PBE0-D3(BJ)//ωB97X-D3(BJ) predicts that the electron-induced dipolar dissociation of gaseous RuF2(OH) into RuF2⁺ and OH⁻ (remark: not checked against measurements) has a minimum energy thermochemically required for the reaction at 0 K of 11.16 eV.
harmonic transition-state theory on optB88-vdW//rev-vdW-DF2 predicts that the reaction Mo(CH2CHCH2)Cp(CO)2* + O* → MoCp(CO)2* + CH2CH(CH2)O* on Mo(321) (remark: the same calculation in rev-vdW-DF2 missed its lab check on barriers; the barrier may be far too high, as the path may not begin at the reactant's lowest pose; only an estimate, as no saddle converged) has a base-10 logarithm of the per-site forward rate constant in s⁻¹ at 200 °C and unit coverages of -20.2, a base-10 logarithm of the per-site forward rate constant in s⁻¹ at 300 °C and unit coverages of -14.3, a base-10 logarithm of the per-site forward rate constant in s⁻¹ at 400 °C and unit coverages of -10.2 and a log₁₀(k_−1/s⁻¹), reverse step, per site with θ = 1 for each reacting adsorbate, T = 300 °C of -10.2.